First-principles data

At the rev-vdW-DF2 level, CsKCd₂AsP [C2/m, no. 12] (remark: doubtful: it includes the strain energy of another functional's geometry) shows an energy of mixing ΔE_mix (reference states: CsKCd₂P₂ and CsKCd₂As₂, both in space group P-3m1) of 1.808 meV per atom.

At the TM level, Cs₂K₂Cd₄As₃P [Cm, no. 8] (remark: doubtful: it includes the strain energy of another functional's geometry) shows an energy of mixing ΔE_mix (reference states: CsKCd₂P₂ and CsKCd₂As₂, both in space group P-3m1) of 1.914 meV per atom.